Computed values

* intermetallic Ni2IrZn8 in No. 12: DFT-r2SCAN Bader volume averaged over Ni sites 12.8 Å3, Bader volume averaged over Ir sites 19.8 Å3, Bader volume averaged over Zn sites 12.2 Å3
* Li3PuCl8 in R-3m: DFT-HSE06 calculated band gap Eg 1.1 eV
* potassium tantalum sulfide K4Ta2S11 in No. 2: r²SCAN+rVV10 ΔHf -1.1 eV/atom
* C26H6F10N2 in P-1: DFT-HSE06 calculated band gap Eg 3.5 eV
* VWO4 in P-1: r²SCAN+U compression modulus 220 GPa
* intermetallic Ca4PtZn3 in No. 25: DFT-r2SCAN compression modulus 40 GPa
* NaTbP4O12 in No. 14: DFT-r2SCAN ΔHf -2.7 eV/atom
* magnesium gallium chromium sulfide MgGaCrS4 in No. 74: DFT-r2SCAN mean Bader charge on magnesium atoms 1.67 e, mean Bader charge on gallium atoms 1.41 e, mean Bader charge on chromium atoms 1.44 e, mean Bader charge on sulfur atoms -1.13 e
* Y3Ni4B4C3 in No. 139: DFT-r2SCAN Drude plasma energy ħΩ_p 3.14 eV, root-mean-square Fermi velocity 3.76 ×10⁵ m/s, figure of merit ρ0λ 20.9 ×10⁻¹⁶ Ω m², lowest Drude plasma frequency 2.56 eV, Drude plasma energy (maximum over directions) 3.40 eV, ρλ along the most favorable axis 18.1 ×10⁻¹⁶ Ω m²
* Y2SiO4(CO3) in P-1: DFT-r2SCAN calculated smallest valence-to-conduction band separation at the same k-point 5.62 eV
* intermetallic Ca4AgZn3 in No. 166: DFT-r2SCAN calcium 3d density of states at the Fermi energy per eV per calcium atom 0.56, silver 4d density of states at the Fermi energy per eV per silver atom 0.028, zinc 3d density of states at the Fermi energy per eV per zinc atom 0.005
* Zr3TiSb4 in R3: DFT-r2SCAN Drude plasma energy ħΩ_p 3.60 eV, root-mean-square Fermi velocity 4.85 ×10⁵ m/s, figure of merit ρ0λ 19.2 ×10⁻¹⁶ Ω m², lowest Drude plasma frequency 3.58 eV, Drude plasma energy (maximum over directions) 3.62 eV, ρλ along the most favorable axis 19.1 ×10⁻¹⁶ Ω m²